Calculated properties

With GGA-PBE, we obtain for a (010) slab of WGeSi (film thickness ca. 8 Å, Miller indices {001} in the underlying tetragonal lattice, C substitution at the outermost Ge positions) a density of states within about 0.2 eV of the Fermi level of 0.681 states/eV per atom.
With LDA, we obtain for a neutral Pt self-interstitial (Ptᵢ) in PtCuAl₃ [P3m1, No. 156] (30 atoms/cell) a density of states within about 0.4 eV of the Fermi level of 0.222 states/eV per atom.
With GGA-PBE, we obtain for the (11-20) surface of Si2GeSn [P3m1] (8.1 Å film, hydrogen-capped) an ionization potential of 4.70 eV.
Calculations on a (111) film of Ni (about 14 Å thick, with Ru for the outermost Ni) with GGA-PBEsol yield a net moment of 0.30 μB per atom.
Calculations on YNbO4 [P2/c] with SevenNet-l3i5 (machine-learned potential) yield a lowest optical phonon at the zone centre (negative if imaginary) of 123.0 cm⁻¹.
Calculations on a neutral Pd antisite on the Co site (PdCo) (site 2 of 5) in Co₅Pd [Cm, No. 8] (36 atoms/cell) with GGA-PBEsol yield a density of states within about 0.4 eV of the Fermi level of 0.916 states/eV per atom, a spin polarisation near the Fermi level of -61.91 %, a net spin moment of the cell of 51.44 μB and a largest spin moment on one atom of 1.797 μB.
Calculations on trigonal tellurium with GGA-PBE yield a lattice constant a of 4.490 Å, a lattice constant c of 5.949 Å, a density of 6.120 g/cm³, a mean distance to the nearest neighbour of 2.885 Å and a shortest distance between two atoms of 2.885 Å. Experimentally, it has a = 4.457, c = 5.927 Å (hexagonal) and a density of 6.24 g/cm³ (hexagonal-rhombohedral, metallic).
With GGA-PBE, we obtain for TaNbW₂Mo₂ [Amm2, No. 38] a density of states within about 0.2 eV of the Fermi level of 0.478 states/eV per atom.